| Formula | Space group | Functional | Remark | Result |
|---|---|---|---|---|
| Zr4NiRu | I422 | r²SCAN+rVV10 | - | formation energy -0.3 eV per atom |
| InGeSbTe3 | P3m1, #156 | PBEsol | - | bulk modulus 42 GPa |
| ZrTiPd | P4/nmm, #129 | PET-OMat-S (machine-learned potential) | doubtful: it relaxed to a cell whose proportions differ from the given one's by over 8% | formation energy -0.5 eV per atom |
| V4AuCuC2 | P-6m2, #187 | WC | - | formation energy -0.3 eV per atom |